Calculated properties

- stannite Cu2ZnGeSe4 (I-42m): hybrid DFT (HSE06) calculated energy gap 0.85 eV [expt.: Cu2ZnGeSe4 (phase not stated): band gap = 1.6 eV (direct)]
- Mg₃TiO₈B₂ (P2₁/m): hybrid DFT (HSE06) calculated energy gap 1.47 eV
- BaCa2Ga6O12 (P-6): hybrid DFT (HSE06) calculated energy gap 4.90 eV
- Sr₈As₅Cl (I-4): r²SCAN+rVV10 calculated energy gap 1.59 eV
- Cr₃AgO₈ (C2/m): hybrid DFT (HSE06) calculated energy gap 2.39 eV
- AlAg₂BSe₄ (I-4): hybrid DFT (HSE06) calculated energy gap 2.36 eV
- Au₂SbS₂ (C2/m): an optimally tuned hybrid with spin-orbit coupling calculated energy gap 1.39 eV
- ZrPbO₃ (Imm2), treated as non-magnetic: hybrid DFT (HSE06) calculated energy gap 3.85 eV
- Hf2ZrN2 (P-3c1): DFT (r2SCAN) calculated energy gap 0.00 eV
- Bi₃La₅ (P6₃/mcm): r²SCAN+rVV10 calculated energy gap 0.00 eV
- CsCdNO₃Cl₂ (P6₃/mmc): hybrid DFT (HSE06) calculated energy gap 5.20 eV
- BaTiO3 (Amm2): hybrid DFT (HSE06) calculated energy gap 3.75 eV [expt.: BaTiO3 (P4mm): band gap = 3.05 eV (approximate value)]
- zinc blende InP (F-43m): an optimally tuned hybrid with spin-orbit coupling calculated energy gap 1.39 eV [expt.: band gap = 1.42 eV (zincblende, direct)]
- W₂SmTlO₈ (C2/c): DFT (r2SCAN) (remark: 4f levels left out) calculated energy gap 3.65 eV
- Ti7RuV16O32 (I222): hybrid DFT (HSE06) calculated energy gap 0.97 eV
- Ir₄Ge₅ (P-4c2): hybrid DFT (HSE06) calculated energy gap 0.44 eV